Calculated properties

compound; symmetry; case; theory; result
Sb2SSeTe; C2/m; sheet, 1 layer; DFT-LDA; electron affinity χ 4.77 eV
Y2CN2O2; P-3m1; (11-20)-oriented surface, 3.7 Å film; r²SCAN; surface energy per unit area 0.96 J/m^2